Formula	Space group	Method	Remark	Result
Ag2MnSnS4	I-4	DFT-r2SCAN	-	elastic stiffness constant C16 -0.3 GPa
ScNiP	Pnma	DFT-r2SCAN	-	elastic stiffness constant C11 270 GPa; elastic stiffness constant C12 93.6 GPa; elastic stiffness constant C13 90.6 GPa; elastic stiffness constant C22 283 GPa; elastic stiffness constant C23 114 GPa; elastic stiffness constant C33 273 GPa
Ba2SrIn2Bi4	C2/m	r2SCAN+rVV10	-	elastic stiffness constant C44 18.7 GPa; elastic stiffness constant C55 19.0 GPa; elastic stiffness constant C66 19.7 GPa; elastic stiffness constant C15 4.6 GPa; elastic stiffness constant C25 -2.3 GPa; elastic stiffness constant C35 -1.0 GPa
AlP3N3HBr4Cl6	P-1	r2SCAN+rVV10	-	elastic stiffness constant C11 15.8 GPa; elastic stiffness constant C12 7.0 GPa; elastic stiffness constant C13 3.1 GPa; elastic stiffness constant C22 17.9 GPa; elastic stiffness constant C23 6.2 GPa; elastic stiffness constant C33 16.7 GPa
Gd2Zn(SO4)2(TeO3)2	P-1	DFT-r2SCAN	-	elastic stiffness constant C45 4.7 GPa; elastic stiffness constant C46 -3.4 GPa; elastic stiffness constant C56 8.1 GPa
C10H10Ag3N3O12S2	Pc	r2SCAN+rVV10	-	elastic stiffness constant C44 13.5 GPa; elastic stiffness constant C55 8.8 GPa; elastic stiffness constant C66 7.4 GPa; elastic stiffness constant C15 2.4 GPa; elastic stiffness constant C25 2.1 GPa; elastic stiffness constant C35 10.9 GPa
La6Si2AsTe3	C2/m	r2SCAN+rVV10	-	elastic stiffness constant C44 62.5 GPa; elastic stiffness constant C55 30.6 GPa; elastic stiffness constant C66 25.0 GPa; elastic stiffness constant C15 17.4 GPa; elastic stiffness constant C25 -9.2 GPa; elastic stiffness constant C35 -7.5 GPa
Dy3WO6(BO3)	P63	DFT-r2SCAN	-	elastic stiffness constant C11 231 GPa; elastic stiffness constant C12 89.7 GPa; elastic stiffness constant C13 86.6 GPa; elastic stiffness constant C33 254 GPa; elastic stiffness constant C44 60.3 GPa
HfVAs	Pnma	DFT-r2SCAN	-	elastic stiffness constant C44 114 GPa; elastic stiffness constant C55 85.3 GPa; elastic stiffness constant C66 144 GPa
CaY2F8	C2/m	DFT-r2SCAN	elastically unstable	elastic stiffness constant C46 -6.3 GPa
Pt8Ga2As	P4/mmm	DFT-r2SCAN	-	elastic stiffness constant C11 301 GPa; elastic stiffness constant C12 197 GPa; elastic stiffness constant C13 182 GPa; elastic stiffness constant C33 298 GPa; elastic stiffness constant C44 86.8 GPa; elastic stiffness constant C66 100 GPa
La2SbTe	R-3m	r2SCAN+rVV10	-	elastic stiffness constant C11 100 GPa; elastic stiffness constant C12 30.7 GPa; elastic stiffness constant C13 46.5 GPa; elastic stiffness constant C33 81.0 GPa; elastic stiffness constant C44 50.4 GPa; elastic stiffness constant C14 22.9 GPa
MgVP2O7	P-1	r2SCAN+U	-	elastic stiffness constant C24 -31.2 GPa; elastic stiffness constant C25 -0.3 GPa; elastic stiffness constant C26 -7.7 GPa; elastic stiffness constant C34 -29.8 GPa; elastic stiffness constant C35 2.8 GPa; elastic stiffness constant C36 -10.1 GPa
LiCrP2S6	C2/c	r2SCAN+rVV10	-	elastic stiffness constant C11 83.8 GPa; elastic stiffness constant C12 19.8 GPa; elastic stiffness constant C13 7.9 GPa; elastic stiffness constant C22 97.3 GPa; elastic stiffness constant C23 5.8 GPa; elastic stiffness constant C33 26.7 GPa
PtCu2Zn	I-4m2	DFT-r2SCAN	-	elastic stiffness constant C11 224 GPa; elastic stiffness constant C12 153 GPa; elastic stiffness constant C13 156 GPa; elastic stiffness constant C33 221 GPa; elastic stiffness constant C44 76.2 GPa; elastic stiffness constant C66 89.8 GPa
Sr2AuP2	C2/m	r2SCAN+rVV10	-	elastic stiffness constant C11 106 GPa; elastic stiffness constant C12 27.5 GPa; elastic stiffness constant C13 46.6 GPa; elastic stiffness constant C22 145 GPa; elastic stiffness constant C23 39.6 GPa; elastic stiffness constant C33 99.4 GPa
BaPtSb2	P2/m	r2SCAN+rVV10	-	elastic stiffness constant C11 73.2 GPa; elastic stiffness constant C12 49.0 GPa; elastic stiffness constant C13 34.8 GPa; elastic stiffness constant C22 164 GPa; elastic stiffness constant C23 28.5 GPa; elastic stiffness constant C33 55.4 GPa
YSc4S4	C2/m	DFT-r2SCAN	-	elastic stiffness constant C11 130 GPa; elastic stiffness constant C12 66.0 GPa; elastic stiffness constant C13 60.7 GPa; elastic stiffness constant C22 147 GPa; elastic stiffness constant C23 45.4 GPa; elastic stiffness constant C33 177 GPa
Sc5Ir6Ga	Immm	DFT-r2SCAN	-	elastic stiffness constant C11 313 GPa; elastic stiffness constant C12 137 GPa; elastic stiffness constant C13 120 GPa; elastic stiffness constant C22 293 GPa; elastic stiffness constant C23 135 GPa; elastic stiffness constant C33 316 GPa
Hf2CoIn	C2/m	DFT-r2SCAN	-	elastic stiffness constant C44 49.4 GPa; elastic stiffness constant C55 63.3 GPa; elastic stiffness constant C66 52.9 GPa; elastic stiffness constant C15 24.7 GPa; elastic stiffness constant C25 -8.5 GPa; elastic stiffness constant C35 0.5 GPa
Sc2RhZn	P4/mmm	DFT-r2SCAN	-	elastic stiffness constant C11 154 GPa; elastic stiffness constant C12 88.3 GPa; elastic stiffness constant C13 87.1 GPa; elastic stiffness constant C33 135 GPa; elastic stiffness constant C44 60.6 GPa; elastic stiffness constant C66 60.5 GPa
MgGa2O4	R3m	DFT-r2SCAN	-	elastic stiffness constant C11 337 GPa; elastic stiffness constant C12 131 GPa; elastic stiffness constant C13 104 GPa; elastic stiffness constant C33 332 GPa; elastic stiffness constant C44 76.7 GPa; elastic stiffness constant C14 30.8 GPa
SnP2Se6	R3	r2SCAN+rVV10	-	elastic stiffness constant C15 2.6 GPa
BaAuAl	P213	DFT-r2SCAN	-	elastic stiffness constant C11 72.0 GPa; elastic stiffness constant C12 39.9 GPa; elastic stiffness constant C44 22.5 GPa
V7P4	C2/m	DFT-r2SCAN	-	elastic stiffness constant C44 137 GPa; elastic stiffness constant C55 129 GPa; elastic stiffness constant C66 143 GPa; elastic stiffness constant C15 -0.5 GPa; elastic stiffness constant C25 7.7 GPa; elastic stiffness constant C35 8.7 GPa
PrCo12B6	R-3m	DFT-r2SCAN	-	elastic stiffness constant C11 369 GPa; elastic stiffness constant C12 146 GPa; elastic stiffness constant C13 121 GPa; elastic stiffness constant C33 394 GPa; elastic stiffness constant C44 130 GPa; elastic stiffness constant C14 -19.1 GPa
Hf8C2N3	C2/m	DFT-r2SCAN	-	elastic stiffness constant C46 -25.4 GPa
B1 LaP	-	r2SCAN+rVV10	-	elastic stiffness constant C11 177 GPa; elastic stiffness constant C12 28.9 GPa; elastic stiffness constant C44 36.6 GPa
YHf2NiCu2Al3	Amm2	DFT-r2SCAN	-	elastic stiffness constant C11 169 GPa; elastic stiffness constant C12 95.0 GPa; elastic stiffness constant C13 111 GPa; elastic stiffness constant C22 201 GPa; elastic stiffness constant C23 71.4 GPa; elastic stiffness constant C33 194 GPa
LaPd2O4	I41/a	DFT-r2SCAN	-	elastic stiffness constant C11 173 GPa; elastic stiffness constant C12 133 GPa; elastic stiffness constant C13 123 GPa; elastic stiffness constant C33 323 GPa; elastic stiffness constant C44 53.7 GPa; elastic stiffness constant C66 51.2 GPa
LiGa(BO3)(OH)·H2O	Cc	r2SCAN+rVV10	-	elastic stiffness constant C46 0.5 GPa
Sc4CO2N	I4/mmm	DFT-r2SCAN	-	elastic stiffness constant C11 392 GPa; elastic stiffness constant C12 93.4 GPa; elastic stiffness constant C13 88.1 GPa; elastic stiffness constant C33 426 GPa; elastic stiffness constant C44 150 GPa; elastic stiffness constant C66 146 GPa